Calculated properties

Compound; Space group; Case; Method; Result
AlCr₂ScO₆; R3; +0.8% uniaxial deformation along [0001]; PBEsol+DMFT; "largest long-lived d-shell local moment in the paramagnetic state 2.914 Bohr magnetons; maximum short-time (τ = 0) d-shell moment 3.059 Bohr magnetons"
CdPb₅SeTe₅; P3m1; -; PET-OMAD-S (machine-learned potential); frequency of the lowest Γ-point optical mode (negative values denote imaginary frequencies) 26.43 1/cm